Formula; System; Theory; Remark; Result
(0001)-oriented Ru with a (2×2) superstructure of hcp-bound O (one O per four surface Ru atoms); reaction HfCl4 → HfCl3* + Cl*, 1.01 nm² cell; rev-vdW-DF2//r2SCAN+rVV10; r2SCAN+rVV10 missed its lab check on barriers; "energy barrier with respect to the adsorbed state 0.39 eV; ΔE‡ relative to the separated reactants -1.90 eV"
amorphous Al2O3 with 7.2 OH per nm²; "reaction [C4H9O3P]H* + Mo(NtBu)2(NMe2)2 → [C4H9O3P]Mo(NtBu)2(NMe2)* + HNMe2 (Mo(NtBu)2(NMe2)2 = bis(tert-butylimido)bis(dimethylamido)molybdenum) at a full inhibitor layer of butylphosphonic acid (bound by BuPO3H2 + OH* → PC4H10O3* + H2O; 5.4 per nm²), 1.11 nm² cell"; ωB97M-V//r2SCAN+rVV10; "not checked against measurements; crowded by its periodic images; one patch of a glass that a learned potential made; the reference layer relaxed to a lower form; the slab has a lower form"; energy barrier with respect to the adsorbed state 1.15 eV
fluorinated (111)-oriented slab of bixbyite In₂O₃ with 10.1 × 10¹⁴ fluorine atoms per cm²; etch step *InF4 + *O + HF(g) + HF(g) → *InF4-F + *O-H + HF(g) (HF splitting its H-F bond over InF4 and O, with a second HF as the proton's relay), 1.78 nm² cell; HSE06-D3(BJ)//r2SCAN+rVV10; "not checked against measurements; a barrierless path may exist; a higher saddle may lie on the way; other bonds change too; the saddle covers only a later part of the step; the saddle may be that of another motion; the surface has many forms, and lower ones may exist"; "reaction barrier with respect to the adsorbed reactant 0.62 eV; overall energy barrier, desorption included (largest energy rise from any state to any later state) 1.17 eV"
Si(100)-2×1:Cl, with a single Cl on every dimer atom; reaction Ru(dmbd)(CO)3 → Ru(dmbd)(CO)2* + CO (Ru(dmbd)(CO)3 = tricarbonyl(2,3-dimethylbutadiene)ruthenium), 1.18 nm² cell; r2SCAN+rVV10; "this method missed its lab check on barriers; the saddle may be that of another motion"; "energy barrier with respect to the adsorbed state 1.84 eV; ΔE‡ relative to the separated reactants 1.31 eV"
otherwise H-covered Si(001)-2×1; "reaction Ge2H6(g) → Ge2H5* + H* (dissociative adsorption; Ge2H5 goes to the Ge atom and H to the Si atom) at the two atoms of one dimer (bare Si and bare Ge), 2.36 nm² cell"; r2SCAN+rVV10; this method missed its lab check on barriers; "activation energy with respect to the adsorbed reactant 0.29 eV; ΔE_TS with reactants at infinite separation as reference -0.26 eV; reverse activation barrier E_a(rev) 2.17 eV; overall activation energy, largest rise from any state to a later one 0.29 eV"
clean monoclinic HfO₂(1̄11); "reaction HfCl3* → HfCl2* + Cl* (further dissociation; following HfCl4 → HfCl3* + Cl*; the grafted Hf is bonded to two O of the surface), 1.31 nm² cell"; ωB97M-V//r2SCAN+rVV10; not checked against measurements; "activation barrier from the start of the path 0.59 eV; reverse activation barrier E_a(rev) 0.11 eV; overall activation energy, largest rise from any state to a later one 0.59 eV"
α-cristobalite SiO2(101) with 4.9 single silanols per nm²; "reaction O-Zr(C5H5)(NMe2)2* + NH2 → O-Zr(C5H5)(NMe2)(NMeCH2)* + NH3 (hydrogen abstraction by a radical; following O-H* + ZrCp(NMe2)3 → O-Zr(C5H5)(NMe2)2* + HNMe2; the grafted Zr is bonded to one O of the surface), 1.63 nm² cell"; HSE06-D3(BJ)//r2SCAN+rVV10; "not checked against measurements; depends by tenths of an eV on whether the radical is hydrogen-bonded; depends on whether the radical takes a hydrogen bond"; "ΔE‡ relative to the adsorbed reactants 0.10 eV; saddle-point energy relative to the reactant asymptote -0.09 eV; reverse activation energy relative to the adsorbed products 1.40 eV; overall activation energy (maximum energy increase from any state to any later state, including desorption) 0.67 eV"
H-covered 2×2 In₀.₂₅Ga₀.₇₅N(0001) with adsorbed N adatoms; "reaction Mg(C5H5)2(g) + H* → MgC5H5* + C5H6(g) (exchange with a surface group; the molecule's C atom bonds to the surface group's H atom, and the rest of the molecule stays on the surface) at a surface N adatom, 1.11 nm² cell"; RPBE//r2SCAN+rVV10; "not checked against measurements; one random arrangement of the alloy"; "activation energy with respect to the adsorbed reactant 1.66 eV; ΔE_TS with reactants at infinite separation as reference 1.72 eV; reverse barrier (from the adsorbed state) 0.83 eV; overall activation energy, largest rise from any state to a later one, with desorption included 1.72 eV"
Cl/NH-terminated β-Si₃N₄(0001) (6.0 Cl/nm², 6.0 NH/nm²); etch step (*N)2(*NH)SiCl + HF(g) → (*N)2(*NH)SiF + HCl(g) (HF replacing Cl), 1.50 nm² cell; RPBE//r2SCAN+rVV10; r2SCAN+rVV10 missed its lab check on barriers; "reaction barrier measured from the adsorbed initial state 1.82 eV; saddle-point energy relative to the separated-reactant asymptote 1.82 eV; reverse activation energy relative to the adsorbed products 2.50 eV"
bare Si(001)-2×1 surface with one Ga atom occupying the closest equivalent top-layer position that has no bond to the site; reaction BH3(g) → BH2* + H* (dissociative adsorption) at the two atoms of one dimer (bare Si and bare Si), 2.36 nm² cell; RPBE//r2SCAN+rVV10; r2SCAN+rVV10 missed its lab check on barriers; "activation energy with respect to the adsorbed reactant 0.08 eV; ΔE_TS with reactants at infinite separation as reference -1.57 eV; reverse activation barrier E_a(rev) 0.05 eV"
TiN(111) fully covered by NH groups sitting where the next N atoms would be; reaction N-H* + RuO4 → N-RuO3(OH)*, 0.93 nm² cell; optB88-vdW//r2SCAN+rVV10; "r2SCAN+rVV10 missed its lab check on barriers; a structure isn't fully relaxed; includes a rearrangement of the surface"; energy barrier with respect to the adsorbed state 0.76 eV
bare Mo(110); "reaction MoCl5 → MoCl4* + Cl* at a full inhibitor layer of methanesulfonic acid (bound by MeSO3H → CH3SO3* + ½ H2; 5.9 per nm²), 1.54 nm² cell"; optB88-vdW//r2SCAN+rVV10; "not checked against measurements; the adsorbed precursor is ionized, so this holds only at about one per cell; the inhibitors move aside, over an unknown barrier"; energy barrier with respect to the adsorbed state 2.88 eV
hydroxylated monoclinic ZrO2(-111), with 4.5 bridging OH per nm²; reaction O-H* + Hf(OtBu)4 → O-Hf(OtBu)3* + tBuOH (Hf(OtBu)4 = tetrakis(tert-butoxo)hafnium), 1.33 nm² cell; ωB97M-V//r2SCAN+rVV10; "r2SCAN+rVV10 missed its lab check on barriers; includes a rearrangement of the surface"; energy barrier with respect to the adsorbed state 0.65 eV
AlN(0001) with θ(NH₂) = 0.75 and θ(NH₃) = 0.25 per top-layer Al atom; reaction N-H* + HfCp(OMe)3 → N-Hf(C5H5)(OMe)2* + MeOH (HfCp(OMe)3 = (cyclopentadienyl)trimethoxohafnium), 1.00 nm² cell; rev-vdW-DF2//r2SCAN+rVV10; "r2SCAN+rVV10 missed its lab check on barriers; a lower path may exist; the polar slab has an unscreened field"; "energy barrier with respect to the adsorbed state 1.39 eV; ΔE‡ relative to the separated reactants 0.74 eV"
bare GaN(0001̄)-2×2 surface with Ga adatoms; "reaction N2H4(g) → N2H3* + H* (dissociative adsorption; N2H3 goes to the Ga adatom and H to the N rest atom) at an adatom and the nearest rest atom (bare Ga and bare N), 1.05 nm² cell"; rev-vdW-DF2//r2SCAN+rVV10; r2SCAN+rVV10 missed its lab check on barriers; "activation energy with respect to the adsorbed reactant 0.29 eV; ΔE_TS with reactants at infinite separation as reference -1.33 eV; reverse activation barrier E_a(rev) 1.27 eV"
otherwise Cl-covered Ge(001)-2×1; reaction Cl* + H* → HCl(g) (recombinative desorption) at the two atoms of one dimer (Ge-Cl and Ge-H), 2.56 nm² cell; RPBE//r2SCAN+rVV10; r2SCAN+rVV10 missed its lab check on barriers; "E_a 1.36 eV; reverse activation energy from the adsorbed products 0.25 eV; overall activation energy, largest rise from any state to a later one, with desorption included 1.36 eV"
otherwise clean GaN(10-10), with one Al atom in the nearest like top site that isn't bonded to the site; reaction H* + H* → H2(g) (recombinative desorption) at two bonded surface atoms (Ga-H and N-H), 1.32 nm² cell; RPBE//r2SCAN+rVV10; r2SCAN+rVV10 missed its lab check on barriers; "E_a 2.41 eV; reverse activation energy from the adsorbed products 0.79 eV"
clean monoclinic WO₃(001); reaction MoO2Cl2 → MoO2Cl* + Cl* (dissociative adsorption), 1.08 nm² cell; rev-vdW-DF2//r2SCAN+rVV10; r2SCAN+rVV10 missed its lab check on barriers; "activation energy with respect to the adsorbed reactant 0.49 eV; ΔE_TS with reactants at infinite separation as reference -0.46 eV; reverse activation barrier E_a(rev) 0.11 eV; overall activation energy, largest rise from any state to a later one 0.49 eV"
unpassivated clean InP(110) surface; reaction Be (adatom) + In (top layer) → Be (top layer) + In (adatom) (an adatom's exchange into the top layer), 1.47 nm² cell; ωB97M-V//r2SCAN+rVV10; not checked against measurements; "E_a 0.59 eV; reverse activation barrier E_a(rev) 1.80 eV"
PSG with a cation fraction P/(P + Si) of 1/9 (model Si₃₂P₄O₇₄); reaction Si-O + H2O → Si-OH + H-O of one molecule with one Si-O bond, at one 1.62 Å bond picked as typical, with the attacked Si bonded to 4 O, and the leaving O to 2 Si at an angle of 137° to the bond; r2SCAN+rVV10; "barely checked against measurements; the glass is a bond-switching model; probably about 0.2 eV too low, to judge by coupled cluster on molecules"; E_a (from the molecule's lowest state next to the bond) 1.85 eV
W(110) surface covered by half a monolayer of oxygen on triply coordinated sites in a (2×1) pattern; "reaction Hf(NMe2)4 → C8H23HfN4* + H* (by C-H scission, on the surface's metal atoms; Hf(NMe2)4 = tetrakis(dimethylamido)hafnium), 1.13 nm² cell"; RPBE//r2SCAN+rVV10; "r2SCAN+rVV10 missed its lab check on barriers; the adsorbed molecule has a nearly broken bond"; energy barrier with respect to the adsorbed state 0.23 eV
amorphous MoO3 with 4.1 OH per nm² (a model of molybdenum's native oxide); "reaction C3H9Si* + H2 → C3H10Si + H* at a full inhibitor layer of (dimethylamino)trimethylsilane (bound by SiMe3(NMe2) + H* → SiC3H9* + C2H7N; 2.7 per nm²), 1.46 nm² cell"; HSE06-D3(BJ)//r2SCAN+rVV10; "r2SCAN+rVV10 missed its lab check on layers' densities and losses; one patch of a glass that a learned potential made"; "energy barrier with respect to the adsorbed state 2.36 eV; ΔE‡ relative to the separated reactants 2.36 eV; reaction energy with the products still adsorbed, referenced to the separated reactants 0.94 eV; ΔE_rxn (separated reactants → separated products) 1.53 eV; energy of the separated products relative to the separated reactants, with surface annealing 1.08 eV; E_des of the gaseous product 0.59 eV"
unpassivated clean GaAs(110) surface; "reaction SiH4(g) → SiH3* + H* (dissociative adsorption; SiH3 goes to the As atom and H to the Ga atom) at two bonded surface atoms (bare Ga and bare As), 1.35 nm² cell"; r2SCAN+rVV10; "this method missed its lab check on barriers; a lower path may exist"; "activation energy with respect to the adsorbed reactant 1.18 eV; ΔE_TS with reactants at infinite separation as reference 0.83 eV; reverse activation barrier E_a(rev) 1.51 eV; overall activation energy, largest rise from any state to a later one 1.18 eV"
model of the native oxide film on cobalt, wurtzite CoO(0001) with bridging OH at a surface density of 5.7 nm⁻²; reaction O-H* + Ru(EtCp)2 → O-Ru(EtCp)* + EtCpH (Ru(EtCp)2 = bis(ethylcyclopentadienyl)ruthenium), 1.40 nm² cell; HSE06-D3(BJ)//r2SCAN+rVV10; r2SCAN+rVV10 missed its lab check on barriers; "energy barrier with respect to the adsorbed state 2.17 eV; ΔE‡ relative to the separated reactants 1.17 eV"
clean Si₀.₇₅Ge₀.₂₅(001) surface with (2×1) periodicity; reaction GeH4(g) → GeH3* + H* (dissociative adsorption) at the two atoms of one dimer (bare Si and bare Si), 2.41 nm² cell; r2SCAN+rVV10; "this method missed its lab check on barriers; one random arrangement of the alloy"; "activation energy with respect to the adsorbed reactant 0.49 eV; ΔE_TS with reactants at infinite separation as reference -0.08 eV; reverse activation barrier E_a(rev) 2.28 eV; overall activation energy, largest rise from any state to a later one 0.49 eV"
clean (111) facet of Pt; reaction HfCp2Me2 → Hf(C5H5)Me2* + C5H5* (HfCp2Me2 = bis(cyclopentadienyl)dimethylhafnium), 1.07 nm² cell; r2SCAN+rVV10; "this method missed its lab check on barriers; a higher saddle may lie on the way; a lower, reacted state exists; its electronic state is in doubt"; energy barrier with respect to the adsorbed state 0.08 eV
bare MgO(100); etch step CH3Cl(g) → CH3 (on 1 O) + Cl (on 1 Mg) (CH3Cl breaking its C-Cl bond), 1.41 nm² cell; rev-vdW-DF2//r2SCAN+rVV10; not checked against measurements; "reaction barrier measured from the adsorbed initial state 1.70 eV; saddle-point energy relative to the separated-reactant asymptote 1.38 eV; backward barrier 1.59 eV; overall activation energy (maximum energy increase from any state to any subsequent state) 1.70 eV"
stepped (0001̄) surface of 4H-SiC (bilayer step height), all other surface sites capped by H; "reaction SiCl4(g) → SiCl3* + Cl* (dissociative adsorption; SiCl3 goes to the C atom and Cl to the Si atom) at an atom of a step's edge and the lower terrace's nearest (bare Si and bare C), 2.62 nm² cell"; r2SCAN+rVV10; this method missed its lab check on barriers; "activation energy with respect to the adsorbed reactant 0.48 eV; ΔE_TS with reactants at infinite separation as reference 0.08 eV; reverse activation barrier E_a(rev) 1.21 eV; overall activation energy, largest rise from any state to a later one 0.48 eV"
hydrogenated a-Si containing 10 atomic percent hydrogen (represented by H₁₂Si₁₀₈); reaction Si-H + HF → Si-F + H2 of one molecule with one Si-H bond, at the bond with the lowest transition state found; rev-vdW-DF2 on r2SCAN+rVV10 geometries; "barely checked against measurements; a learned potential made the glass; probably about 0.2 eV too low, to judge by coupled cluster on molecules"; E_a (from the molecule's lowest state next to the bond) 1.34 eV
bare tetragonal W2N(001), of the β-Mo2N type; reaction H2 → H* + H* (on the surface's metal atoms), 1.46 nm² cell; r2SCAN+rVV10; "this method missed its lab check on barriers; the adsorbed molecule has a nearly broken bond; the slab has a lower form"; energy barrier with respect to the adsorbed state 0.03 eV
H/InN(0001); "reaction SiH4(g) + H* → SiH3* + H2(g) (exchange with a surface group; the molecule's Si atom gives one of its own H atoms to the leaving group, and takes the surface's) at a surface In atom, H on three top atoms in four, 1.30 nm² cell"; RPBE//r2SCAN+rVV10; "not checked against measurements; the saddle covers only part of the step"; "activation energy with respect to the adsorbed reactant 1.01 eV; ΔE_TS with reactants at infinite separation as reference 0.98 eV; reverse activation energy from the adsorbed products 1.07 eV"